First-principles data

Formula & Symmetry & System & Functional & Remark & Surface energy γ [J/m²] \\
\hline
AlPdBa & P2₁3 & (110) surface plane & DFT-r2SCAN & - & 0.68 \\
AcCuBi2 & I4/mmm & (112) surface & r2SCAN+rVV10 & - & 0.85 \\
Sr₄CuO₈ & Cc & (111̄) surface plane & r2SCAN+U+rVV10 & - & 0.81 \\
ZrAl₂Te₄ & R3m & (0001) surface plane & r2SCAN+rVV10 & - & 0.13 \\
Ag₂₄TaO₃₂P₇ & I23 & (110) surface plane & DFT-r2SCAN & - & 0.46 \\
SnIn₂MgAs₄ & I4̄2m & (211) surface plane & r2SCAN+rVV10 & - & 0.82 \\
TaW2B2 & P4/mbm & (111) surface & DFT-r2SCAN & - & 2.94 \\
Ag₂S & Pn3̄m & (210) surface plane & DFT-r2SCAN & perhaps lowered by a distortion & 0.26 \\